{"compound": "OsSc3C4", "space_group": "Immm, No. 71", "method": "r2SCAN+rVV10", "calculated band gap [eV]": 0.00}